First-principles data

## WSeS (Cm, No. 8), (001) biaxial strain, ε = +2%
PET-OMAD-S+D3(BJ) (machine-learned potential) results
strain energy: 12.20 meV atom⁻¹
average in-plane stress (σxx + σyy)/2 (tensile > 0): 5.391 GPa

## δ-TiH₂
r2SCAN+rVV10 results
near-Fermi-level density of states (DOS, window half-width ≈ 0.2 eV): 0.553 states/eV per atom
Fermi velocity averaged over the Fermi surface: 1.972 10⁵ m/s

## Pb₄PtRh (I422, No. 97)
PBE results
near-Fermi-level density of states (DOS, window half-width ≈ 0.2 eV): 0.569 states/eV per atom
Voigt–Reuss–Hill shear modulus: 23.77 GPa
VRH-averaged elastic modulus E: 64.62 GPa
elastic modulus C11: 117.0 GPa
elastic modulus C12: 54.19 GPa
elastic modulus C13: 56.70 GPa

## LaGeGa (I4̄m2, No. 119)
MACE-MPA-0 (machine-learned potential) results
lowest ω_opt(Γ) (< 0 if imaginary): -30.85 cm⁻¹

## LaAgPb5 (P4/mmm), +0.75% biaxial strain in the (001) plane
PBEsol results
remark: doubtful
strain energy: 0.454 meV atom⁻¹

## LaYRh6Al4 (P6/mmm)
r2SCAN results
remark: doubtful: it includes the strain energy of another functional's geometry
E_f: -0.96 eV/atom

## Cd₆Ag₂Gd₃ (Im3̄m, No. 229)
PBE+U results
unit cell dimension a: 10.22 Å

## NbO2 (I41/a)
HSE06@PBE results
calculated direct band gap: 1.381 eV